| crystal | space group | observed | functional | heat of formation [eV per atom] |
|---|---|---|---|---|
| Ba3SrGe2O8 | P-3m1 | - | r2SCAN meta-GGA | -2.69 |
| Rb2NaSnOF5 | I4mm | - | r2SCAN meta-GGA | -2.76 |
| I-AuBr | I41/amd | AuBr (phase not stated): formation enthalpy = -0.0737 eV/atom (298 K) | r2SCAN+rVV10 | -0.08 |
| HgH2SCl2 | Cmc21 | - | r2SCAN+rVV10 | -0.51 |
| CaNiGa3 | Cmcm | - | r2SCAN meta-GGA | -0.50 |
| YRh2In2 | P21/m | - | r2SCAN meta-GGA | -0.63 |
| Li6AsS5At | P1 | - | r2SCAN meta-GGA | -1.12 |
| LaMg3As3 | P63/mmc | - | r2SCAN+rVV10 | -1.06 |
| C15H15N3O2 | P-1 | - | r2SCAN+rVV10 | -0.11 |
| Mn2FeSe4 | C2/m | - | r2SCAN meta-GGA | -0.67 |
| MoCr2Ge | P42/mmc | - | r2SCAN meta-GGA | 0.00 |
| BaPt4As6 | C2/c | - | r2SCAN meta-GGA | -0.78 |
| BiNbSe2 | R-3m | - | r2SCAN meta-GGA | -0.63 |
| NiRhPdAl | F-43m | - | r2SCAN meta-GGA | -0.53 |
| V2NiPt5 | Pbam | - | r2SCAN meta-GGA | -0.48 |
| MgMnGe | P4/nmm | - | r2SCAN meta-GGA | -0.30 |